Simulation summary

trigonal ordered Sr0.5Ca0.5AuGa (P-3m1, #164) (uniaxial [0001] strain of -3%, laterally clamped) was studied in DFT (LDA) (remark: doubtful: the k-mesh, or the interpolation on it, may be too coarse), where its density of states within about 0.2 eV of the Fermi energy equals 0.563 states/eV per atom. Ag5PdAl9 (R3) was studied in DFT (LDA), where its density of states within about 0.4 eV of the Fermi energy equals 0.291 states/eV per atom. Within LDA (VWN), Rh8Co (I4/mmm) (at 8 GPa) is found to have a net spin moment of 0.08 μB/atom. Within DFT (LDA), trigonal W2VS4Se2 (P3m1, #156) (NSP calculation) (remark: doubtful: it includes the strain energy of another functional's geometry) is found to have a ΔE with respect to the FM-initialized state of -3.75 meV per V atom. Within DFT (LDA), tetragonal Hf2FePdP2 (P-4m2, #115) is found to have a formation enthalpy of -0.92 eV/atom. Within DFT-PBEsol, cubic Pb2AlNbO6 (Fm-3m, #225) is found to have a lowest optical-branch frequency at the BZ center (negative for an imaginary mode) of 18.14 cm⁻¹. Within DFT-PBEsol, tetragonal Fe6NiPtN2 (P4/mmm, #123) (P4/mmm-ordered, unlike-pair fraction 33%) is found to have a net spin moment of 1.53 μB/atom. cubic As2Ir2O7 (Fd-3m, #227) was studied in DFT-r2SCAN, where its density of states within about 0.4 eV of the Fermi energy equals 0.322 states/eV per atom.